First-principles data

AgCo2MnN (P4/mmm, #123)
functional: PET-OMat-S (machine-learned potential)
Hill-averaged shear modulus GH: 72.62 GPa
E_VRH: 188.3 GPa
C11: 283.3 GPa
C12: 130.0 GPa
C13: 88.16 GPa
C33: 228.9 GPa

N2SiZn (R3m, #160)
functional: rev-vdW-DF2
lowest optical phonon frequency at Γ (imaginary shown as negative): 164.6 cm-1

AgGaSeTe (I212121, #24)
functional: PET-OMAD-S (machine-learned potential)
Hill-averaged shear modulus GH: 15.48 GPa
E_VRH: 42.04 GPa
Poisson's ratio (Hill): 0.358
vL (polycrystal): 3.443 km/s
shear sound speed (polycrystalline): 1.620 km/s
ΘD (elastic): 180.8 K

CoFeGe4 (Cmmm, #65)
functional: DFT (r2SCAN)
net magnetic moment μ: 0.17 μB/atom

RuIrNiAl3 (P4mm)
functional: SevenNet-l3i5 (machine-learned potential)
formation energy from the elements: -0.79 eV/atom

ordered Hf0.5Zr0.5SSe (Cm, #8), +2% [010] uniaxial strain
functional: rVV10
E(ε) − E(0): 3.313 meV atom⁻¹
uniaxial stress (tension positive): 2.148 GPa

NaRhTe2 (R-3m, #166)
functional: hybrid DFT (HSE06)
mean atomic volume: 25.2 Å^3/atom

SSeZr (P3m1, #156), at 3 GPa
functional: r²SCAN+D3(BJ)
mean atomic volume: 22.4 Å^3/atom

ordered Ge0.2Si0.8 (I-4m2, #119), at 1.5 GPa
functional: DFT (r2SCAN)
mean atomic volume: 20.3 Å^3/atom

CoLuOP (P4/nmm, #129), -1.5% (001) biaxial strain
functional: DFT (r2SCAN)
net magnetic moment μ: 0.12 μB/atom

Cu2SnTi (P4/mmm, #123)
functional: OFR2
DOS within ~0.2 eV of EF: 0.706 states/eV per atom
Fermi velocity averaged over the Fermi surface: 3.360 10⁵ m/s

ordered HgSe0.5S0.25Te0.25 (Pm, #6)
functional: hybrid DFT (HSE06)
mean atomic volume: 30.0 Å^3/atom